Simulation summary

* NF3 adsorbed on bare bixbyite In2O3(111), coverage 0.56 per nm², intact: r²SCAN+rVV10 (remark: at best metastable, as a reacted form is lower in r2SCAN+rVV10) minimum N-In distance between adsorbate N and surface In 2.75 Å, largest-magnitude change in F-N bond length on adsorption (signed) -0.035 Å